Relaxed structures from a DFT study of CH3 adsorbed on Al/Ir-terminated IrAl(110) precovered with 7.8 CH3 per nm²

They can include metastable forms and reference structures, such as a clean host or a free molecule. Learned potentials proposed many of the starting structures, and made any amorphous part.

A slab (Al32C9H27Ir32), relaxed in rev-vdW-DF2 with the first 32 atoms held:
100
Lattice="10.4141 0 0 -3.4714 9.8185 0 0 0 22.5" pbc="T T F"
Ir 0.868 1.227 6
Al 3.471 1.227 6
Ir 6.075 1.227 6
Al 8.678 1.227 6
Al 0 3.682 6
Ir 2.603 3.682 6
Al 5.207 3.682 6
Ir 7.81 3.682 6
Ir -0.868 6.136 6
Al 1.736 6.136 6
Ir 4.339 6.136 6
Al 6.943 6.136 6
Al -1.736 8.591 6
Ir 0.868 8.591 6
Al 3.471 8.591 6
Ir 6.075 8.591 6
Al 0 0 8.126
Ir 2.603 0 8.126
Al 5.207 0 8.126
Ir 7.81 0 8.126
Ir -0.868 2.455 8.126
Al 1.736 2.455 8.126
Ir 4.339 2.455 8.126
Al 6.943 2.455 8.126
Al -1.736 4.909 8.126
Ir 0.868 4.909 8.126
Al 3.471 4.909 8.126
Ir 6.075 4.909 8.126
Ir -2.603 7.364 8.126
Al 0 7.364 8.126
Ir 2.603 7.364 8.126
Al 5.207 7.364 8.126
Ir 0.87 1.225 10.187
Ir 6.065 1.229 10.206
Ir 2.59 3.694 10.197
Ir 7.846 3.658 10.194
Ir -0.869 6.143 10.21
Ir 6.06 8.598 10.202
Al 3.467 1.237 10.294
Al 8.678 1.222 10.291
Al 0.006 3.686 10.292
Al 5.218 3.676 10.282
Ir 4.342 6.142 10.255
Al 6.952 6.127 10.29
Al 1.745 6.155 10.326
Al -1.748 8.589 10.301
Ir 0.875 8.582 10.257
Al 3.458 8.582 10.326
Ir 6.099 4.879 12.346
Ir 2.55 0.042 12.378
Al 5.197 0.041 12.386
Ir 7.814 0.008 12.406
Al 6.95 2.448 12.404
Al 1.731 2.465 12.377
Ir 4.36 2.467 12.385
Ir 9.54 2.461 12.37
Al -1.72 4.909 12.406
Ir 0.879 4.907 12.409
Al 3.462 4.868 12.36
Ir 7.798 7.34 12.402
Al -0.034 7.357 12.395
Al 5.233 7.385 12.389
Al 6.927 9.815 12.386
Ir 2.628 7.364 12.525
H 4.81 6.286 14.245
C 1.455 8.093 14.241
C 3.8 6.736 14.307
C 6.76 4.388 14.38
H 0.396 7.785 14.39
H 1.399 9.181 14.437
C 2.486 0.109 14.53
C -0.427 2.137 14.463
C 4.006 2.858 14.495
C 7.441 7.494 14.537
C 7.617 0.187 14.552
C 0.809 4.953 14.566
H 6.749 3.322 14.671
H 7.747 4.775 14.688
H 9.914 1.092 14.787
H 0.553 2.509 14.785
H 2.996 2.61 14.842
H 4.213 3.892 14.799
H 3.199 5.978 14.835
H 3.397 0.565 14.925
H 1.64 0.692 14.921
H 7.652 1.225 14.904
H 6.61 6.87 14.879
H 7.252 8.518 14.886
H -1.08 8.92 14.94
H 3.22 9.564 14.932
H 4.71 2.216 15.048
H 9.23 2.703 15.028
H 1.554 4.267 14.994
H -0.171 4.647 14.953
H 6.022 4.877 15.035
H 1.025 5.949 14.956
H 3.886 7.617 14.951
H 4.985 9.477 15.03
H -2.069 7.134 15.052
H 1.968 7.675 15.113

A slab (Al32C9H27Ir32), relaxed in rev-vdW-DF2 with the first 32 atoms held:
100
Lattice="10.4141 0 0 -3.4714 9.8185 0 0 0 22.5" pbc="T T F"
Ir 0.868 1.227 6
Al 3.471 1.227 6
Ir 6.075 1.227 6
Al 8.678 1.227 6
Al 0 3.682 6
Ir 2.603 3.682 6
Al 5.207 3.682 6
Ir 7.81 3.682 6
Ir -0.868 6.136 6
Al 1.736 6.136 6
Ir 4.339 6.136 6
Al 6.943 6.136 6
Al -1.736 8.591 6
Ir 0.868 8.591 6
Al 3.471 8.591 6
Ir 6.075 8.591 6
Al 0 0 8.126
Ir 2.603 0 8.126
Al 5.207 0 8.126
Ir 7.81 0 8.126
Ir -0.868 2.455 8.126
Al 1.736 2.455 8.126
Ir 4.339 2.455 8.126
Al 6.943 2.455 8.126
Al -1.736 4.909 8.126
Ir 0.868 4.909 8.126
Al 3.471 4.909 8.126
Ir 6.075 4.909 8.126
Ir -2.603 7.364 8.126
Al 0 7.364 8.126
Ir 2.603 7.364 8.126
Al 5.207 7.364 8.126
Ir 0.847 1.238 10.199
Ir 2.616 3.674 10.191
Ir 7.798 3.686 10.21
Ir -0.838 6.113 10.194
Ir 4.33 6.146 10.206
Ir 0.861 8.601 10.201
Al 3.461 1.224 10.292
Ir 6.094 1.224 10.253
Al 8.671 1.218 10.328
Al 0.001 3.68 10.29
Al 5.204 3.689 10.307
Al 1.742 6.137 10.284
Al 6.952 6.133 10.295
Al -1.73 8.585 10.283
Al 3.479 8.607 10.324
Ir 6.069 8.585 10.251
Al 0.038 0.021 12.371
Ir -0.836 2.459 12.401
Al 1.724 2.452 12.386
Ir 4.278 2.464 12.385
Al 6.938 2.476 12.392
Al -1.726 4.903 12.402
Ir 0.868 4.932 12.353
Al 3.472 4.92 12.394
Ir 6.088 4.918 12.411
Al 5.198 7.338 12.402
Ir -2.575 7.359 12.352
Al 0.001 7.36 12.402
Ir 2.589 7.362 12.395
Ir -0.869 9.787 12.378
Al 1.691 9.806 12.375
Ir 4.358 9.803 12.521
C 6.93 0.967 14.262
H 6.627 2.037 14.311
H 5.764 7.832 14.318
C 5.214 8.798 14.312
C 1.506 4.572 14.399
C -1.921 6.942 14.402
C 2.035 0.226 14.466
C 4.229 2.414 14.537
C 9.35 2.719 14.537
C 2.267 7.513 14.532
H 6.024 0.467 14.637
C 5.89 5.114 14.557
H 1.47 3.522 14.722
H 2.503 4.946 14.682
H -1.926 5.884 14.716
H -0.936 7.344 14.695
H 1.935 1.266 14.803
H -2.357 9.521 14.758
H 5.931 9.487 14.79
H 4.17 1.385 14.905
H 3.365 2.951 14.95
H 8.331 2.955 14.869
H -0.43 3.524 14.907
H 4.865 4.963 14.919
H 6.233 6.087 14.921
H 1.308 7.095 14.861
H 2.312 8.539 14.913
H 7.695 0.895 15.037
H 9.657 1.79 15.042
H 5.118 2.885 14.96
H 6.523 4.356 15.047
H 0.786 5.126 15.018
H 3.058 6.938 15.038
H 7.759 7.464 15.035
H 4.367 8.658 14.989
H -0.621 9.587 15.046

A slab (Al32C9H27Ir32), relaxed in rev-vdW-DF2 with the first 32 atoms held:
100
Lattice="10.4141 0 0 -3.4714 9.8185 0 0 0 22.5" pbc="T T F"
Ir 0.868 1.227 6
Al 3.471 1.227 6
Ir 6.075 1.227 6
Al 8.678 1.227 6
Al 0 3.682 6
Ir 2.603 3.682 6
Al 5.207 3.682 6
Ir 7.81 3.682 6
Ir -0.868 6.136 6
Al 1.736 6.136 6
Ir 4.339 6.136 6
Al 6.943 6.136 6
Al -1.736 8.591 6
Ir 0.868 8.591 6
Al 3.471 8.591 6
Ir 6.075 8.591 6
Al 0 0 8.126
Ir 2.603 0 8.126
Al 5.207 0 8.126
Ir 7.81 0 8.126
Ir -0.868 2.455 8.126
Al 1.736 2.455 8.126
Ir 4.339 2.455 8.126
Al 6.943 2.455 8.126
Al -1.736 4.909 8.126
Ir 0.868 4.909 8.126
Al 3.471 4.909 8.126
Ir 6.075 4.909 8.126
Ir -2.603 7.364 8.126
Al 0 7.364 8.126
Ir 2.603 7.364 8.126
Al 5.207 7.364 8.126
Ir 0.87 1.224 10.187
Ir 6.064 1.23 10.206
Ir 2.591 3.694 10.196
Ir 7.847 3.659 10.194
Ir -0.869 6.143 10.21
Ir 6.06 8.598 10.203
Al 3.467 1.236 10.294
Al 8.678 1.222 10.291
Al 0.006 3.686 10.292
Al 5.218 3.676 10.282
Ir 4.342 6.143 10.254
Al 6.952 6.127 10.291
Al 1.746 6.155 10.326
Al -1.747 8.589 10.301
Ir 0.875 8.582 10.257
Al 3.458 8.582 10.326
Ir 6.098 4.878 12.346
Ir 2.551 0.042 12.379
Al 5.197 0.042 12.385
Ir 7.813 0.01 12.405
Al 6.95 2.449 12.403
Al 1.732 2.465 12.377
Ir 4.361 2.467 12.384
Ir 9.54 2.461 12.37
Al -1.719 4.909 12.406
Ir 0.881 4.906 12.409
Al 3.463 4.869 12.36
Ir 7.798 7.341 12.404
Al -0.033 7.357 12.396
Al 5.233 7.385 12.392
Al 6.926 9.815 12.388
Ir 2.629 7.366 12.524
H 4.84 6.34 14.248
C 1.448 8.081 14.242
C 3.816 6.761 14.304
C 6.756 4.386 14.38
H 0.39 7.769 14.389
H 1.389 9.167 14.442
C 2.488 0.111 14.53
C 7.6 0.204 14.549
C -0.43 2.136 14.464
C 4.007 2.859 14.494
C 7.459 7.486 14.541
C 0.828 4.942 14.566
H 6.743 3.32 14.671
H 7.744 4.771 14.688
H 9.905 1.091 14.787
H 0.552 2.501 14.786
H 2.998 2.607 14.842
H 4.21 3.894 14.796
H 3.24 5.979 14.827
H 3.398 0.57 14.924
H 1.641 0.691 14.922
H 7.64 1.243 14.897
H 6.637 6.852 14.887
H 7.261 8.507 14.893
H -1.073 8.922 14.942
H 3.198 9.589 14.927
H 4.713 2.221 15.047
H 9.231 2.707 15.028
H 1.566 4.245 14.989
H -0.154 4.649 14.957
H 6.018 4.876 15.033
H 1.06 5.934 14.958
H 3.873 7.64 14.954
H 4.962 9.492 15.034
H -2.044 7.135 15.051
H 1.96 7.659 15.112

A slab (Al32C9H27Ir32), relaxed in rev-vdW-DF2 with the first 32 atoms held:
100
Lattice="10.4141 0 0 -3.4714 9.8185 0 0 0 22.5" pbc="T T F"
Ir 0.868 1.227 6
Al 3.471 1.227 6
Ir 6.075 1.227 6
Al 8.678 1.227 6
Al 0 3.682 6
Ir 2.603 3.682 6
Al 5.207 3.682 6
Ir 7.81 3.682 6
Ir -0.868 6.136 6
Al 1.736 6.136 6
Ir 4.339 6.136 6
Al 6.943 6.136 6
Al -1.736 8.591 6
Ir 0.868 8.591 6
Al 3.471 8.591 6
Ir 6.075 8.591 6
Al 0 0 8.126
Ir 2.603 0 8.126
Al 5.207 0 8.126
Ir 7.81 0 8.126
Ir -0.868 2.455 8.126
Al 1.736 2.455 8.126
Ir 4.339 2.455 8.126
Al 6.943 2.455 8.126
Al -1.736 4.909 8.126
Ir 0.868 4.909 8.126
Al 3.471 4.909 8.126
Ir 6.075 4.909 8.126
Ir -2.603 7.364 8.126
Al 0 7.364 8.126
Ir 2.603 7.364 8.126
Al 5.207 7.364 8.126
Ir 6.068 1.237 10.201
Ir 2.583 3.693 10.199
Ir -0.881 6.141 10.21
Ir 4.352 6.129 10.191
Ir 0.897 8.568 10.195
Ir 6.066 8.601 10.206
Ir 0.862 1.221 10.251
Al 3.477 1.221 10.283
Al 8.686 1.243 10.324
Al -0.008 3.672 10.328
Al 5.196 3.678 10.292
Ir 7.829 3.679 10.253
Al 1.736 6.134 10.29
Al 6.939 6.143 10.307
Al -1.727 8.587 10.295
Al 3.478 8.592 10.284
Ir 4.338 2.423 12.378
Al 6.898 2.441 12.375
Al 1.775 2.475 12.371
Al -1.74 4.93 12.392
Ir 0.901 4.914 12.401
Al 3.459 4.906 12.386
Ir 6.013 4.918 12.385
Ir -2.59 7.372 12.411
Al 0.01 7.357 12.402
Ir 2.604 7.386 12.353
Al 5.208 7.374 12.394
Ir -0.839 9.812 12.353
Al 1.737 9.814 12.402
Ir 4.326 9.816 12.395
Al 6.935 9.792 12.402
Ir -0.849 2.439 12.521
H 0.561 0.473 14.318
C 0.009 1.438 14.312
C 8.665 3.421 14.261
H 8.358 4.49 14.309
C 3.24 7.025 14.4
C -0.187 9.395 14.402
C 7.477 0.148 14.532
C 3.771 2.679 14.467
C 5.962 4.868 14.537
C 0.668 5.179 14.536
H 7.76 2.919 14.635
C 7.624 7.569 14.556
H 3.201 5.975 14.722
H 4.238 7.398 14.683
H -0.194 8.337 14.717
H 0.799 9.796 14.696
H 0.724 2.128 14.79
H 2.851 2.154 14.758
H 3.669 3.719 14.803
H 7.52 1.174 14.913
H 5.907 3.839 14.905
H -0.353 5.408 14.868
H 5.097 5.402 14.949
H 1.296 5.989 14.905
H 6.598 7.418 14.917
H -2.449 8.543 14.919
H 3.047 9.547 14.861
H 2.551 0.1 15.036
H 9.576 1.296 14.989
H 4.587 2.223 15.047
H -0.985 3.351 15.037
H 0.982 4.253 15.043
H 6.849 5.343 14.961
H -2.157 6.813 15.047
H 2.52 7.582 15.018
H 4.797 9.392 15.037

A slab (Al32C9H27Ir32), relaxed in rev-vdW-DF2 with the first 32 atoms held:
100
Lattice="10.4141 0 0 -3.4714 9.8185 0 0 0 22.5" pbc="T T F"
Ir 0.868 1.227 6
Al 3.471 1.227 6
Ir 6.075 1.227 6
Al 8.678 1.227 6
Al 0 3.682 6
Ir 2.603 3.682 6
Al 5.207 3.682 6
Ir 7.81 3.682 6
Ir -0.868 6.136 6
Al 1.736 6.136 6
Ir 4.339 6.136 6
Al 6.943 6.136 6
Al -1.736 8.591 6
Ir 0.868 8.591 6
Al 3.471 8.591 6
Ir 6.075 8.591 6
Al 0 0 8.126
Ir 2.603 0 8.126
Al 5.207 0 8.126
Ir 7.81 0 8.126
Ir -0.868 2.455 8.126
Al 1.736 2.455 8.126
Ir 4.339 2.455 8.126
Al 6.943 2.455 8.126
Al -1.736 4.909 8.126
Ir 0.868 4.909 8.126
Al 3.471 4.909 8.126
Ir 6.075 4.909 8.126
Ir -2.603 7.364 8.126
Al 0 7.364 8.126
Ir 2.603 7.364 8.126
Al 5.207 7.364 8.126
Ir 0.859 1.237 10.206
Ir 6.105 1.204 10.194
Ir 7.804 3.692 10.202
Ir 4.319 6.147 10.198
Ir 0.855 8.595 10.21
Ir 6.088 8.584 10.19
Al 3.48 1.223 10.295
Al 8.685 1.228 10.284
Al 0.007 3.698 10.324
Ir 2.597 3.676 10.251
Al 5.213 3.675 10.283
Ir -0.849 6.134 10.253
Al 1.728 6.127 10.328
Al 6.932 6.133 10.292
Al -1.739 8.599 10.307
Al 3.472 8.589 10.29
Al 0.002 0.01 12.393
Ir 2.617 0.009 12.411
Ir 7.811 0.022 12.353
Al 1.727 2.428 12.402
Ir 4.368 2.449 12.352
Al 6.944 2.45 12.402
Ir 9.532 2.452 12.395
Al 3.51 4.93 12.371
Ir 6.073 4.878 12.378
Al 8.634 4.896 12.376
Al -0.005 7.385 12.392
Ir 2.636 7.368 12.401
Al 5.195 7.361 12.386
Ir 7.75 7.373 12.385
Al 1.746 9.811 12.401
Ir 0.886 4.893 12.522
H 2.291 2.92 14.319
C 1.742 3.888 14.312
C -0.012 5.876 14.263
H -0.316 6.945 14.311
C 5.026 2.031 14.4
C 4.976 9.48 14.4
C 9.211 2.602 14.532
C 5.508 5.134 14.467
C 7.7 7.324 14.537
C 2.406 7.626 14.537
C 2.422 0.205 14.557
H -0.917 5.375 14.638
H 9.444 0.037 14.683
H 5.02 0.974 14.715
H 6.012 2.433 14.693
H 4.94 8.43 14.722
H 2.461 4.575 14.789
H 4.587 4.61 14.759
H 5.409 6.174 14.804
H 1.396 0.059 14.92
H 2.77 1.176 14.92
H 8.254 2.18 14.861
H -1.163 3.629 14.913
H 7.644 6.295 14.905
H 1.388 7.864 14.869
H 6.835 7.858 14.95
H 3.041 8.43 14.908
H 7.726 0.216 15.019
H -0.41 2.031 15.038
H 4.293 2.554 15.035
H 0.896 3.749 14.989
H 6.324 4.676 15.047
H 0.753 5.804 15.038
H 2.712 6.697 15.042
H -1.827 7.798 14.96
H -0.42 9.262 15.046
